## orthorhombic Naples yellow (space group Ima2), n-type conduction
r2SCAN+SOC results
Seebeck coefficient at 900 K and a carrier concentration of 1e+18 cm⁻³: -666 μV K⁻¹
Seebeck coefficient at 900 K and a carrier concentration of 1e+19 cm⁻³: -468 μV K⁻¹
Seebeck coefficient at 900 K and a carrier concentration of 1e+20 cm⁻³: -274 μV K⁻¹
Seebeck coefficient at 900 K and a carrier concentration of 1e+21 cm⁻³: -102 μV K⁻¹

## Sr8CaP6 (space group R-3), n-type conduction
HSE06+SOC results
Seebeck coefficient at 900 K and a carrier concentration of 1e+18 cm⁻³: -592 μV K⁻¹
Seebeck coefficient at 900 K and a carrier concentration of 1e+19 cm⁻³: -396 μV K⁻¹
Seebeck coefficient at 900 K and a carrier concentration of 1e+20 cm⁻³: -207 μV K⁻¹
Seebeck coefficient at 900 K and a carrier concentration of 1e+21 cm⁻³: -67 μV K⁻¹

## Zn3Al2SeS5 (space group R3), n-type conduction
r2SCAN+SOC results
Seebeck coefficient at 900 K and a carrier concentration of 1e+18 cm⁻³: -488 μV K⁻¹
Seebeck coefficient at 900 K and a carrier concentration of 1e+19 cm⁻³: -298 μV K⁻¹
Seebeck coefficient at 900 K and a carrier concentration of 1e+20 cm⁻³: -169 μV K⁻¹

## LaMgB3O7 (space group Cmme), p-type carriers
r2SCAN+SOC results
Seebeck coefficient at 900 K and a carrier concentration of 1e+18 cm⁻³: 893 μV K⁻¹
Seebeck coefficient at 900 K and a carrier concentration of 1e+19 cm⁻³: 695 μV K⁻¹
Seebeck coefficient at 900 K and a carrier concentration of 1e+20 cm⁻³: 497 μV K⁻¹
Seebeck coefficient at 900 K and a carrier concentration of 1e+21 cm⁻³: 300 μV K⁻¹

## Dion–Jacobson layered perovskite CsLaNb2O7, n-type conduction
HSE06+SOC results
Seebeck coefficient at 900 K and a carrier concentration of 1e+18 cm⁻³: -621 μV K⁻¹
Seebeck coefficient at 900 K and a carrier concentration of 1e+19 cm⁻³: -423 μV K⁻¹
Seebeck coefficient at 900 K and a carrier concentration of 1e+20 cm⁻³: -228 μV K⁻¹
Seebeck coefficient at 900 K and a carrier concentration of 1e+21 cm⁻³: -59 μV K⁻¹

## Pt2Ge3 (space group Pnma), p-type carriers
r2SCAN+SOC results
remark: The undoped crystal's own electrons and holes change the coefficient by 10 μV/K or more up to 10²¹ per cm³ at 300 K, up to 10²¹ at 600 K and up to 10²¹ at 900 K, and the second set's often at heavier doping and lower temperature too. Those values, of which some even have their sign reversed, hang on the overlap, and on giving electrons and holes the same relaxation time
Seebeck coefficient at 900 K and a carrier concentration of 1e+18 cm⁻³: -5 μV K⁻¹
Seebeck coefficient at 900 K and a carrier concentration of 1e+19 cm⁻³: -5 μV K⁻¹
Seebeck coefficient at 900 K and a carrier concentration of 1e+20 cm⁻³: -5 μV K⁻¹
Seebeck coefficient at 900 K and a carrier concentration of 1e+21 cm⁻³: -4 μV K⁻¹

## Na2LiAlF6 (space group P21/c), holes
HSE06+SOC results
remark: The holes are so heavy that they may hop rather than move in bands, which the calculation assumes
Seebeck coefficient at 900 K and a carrier concentration of 1e+18 cm⁻³: 951 μV K⁻¹
Seebeck coefficient at 900 K and a carrier concentration of 1e+19 cm⁻³: 753 μV K⁻¹
Seebeck coefficient at 900 K and a carrier concentration of 1e+20 cm⁻³: 555 μV K⁻¹
Seebeck coefficient at 900 K and a carrier concentration of 1e+21 cm⁻³: 357 μV K⁻¹

## Sn(SeO3)2 (tin(IV) selenite) (space group P21/c), n-type conduction
r2SCAN+SOC results
Seebeck coefficient at 900 K and a carrier concentration of 1e+18 cm⁻³: -698 μV K⁻¹
Seebeck coefficient at 900 K and a carrier concentration of 1e+19 cm⁻³: -500 μV K⁻¹
Seebeck coefficient at 900 K and a carrier concentration of 1e+20 cm⁻³: -303 μV K⁻¹
Seebeck coefficient at 900 K and a carrier concentration of 1e+21 cm⁻³: -117 μV K⁻¹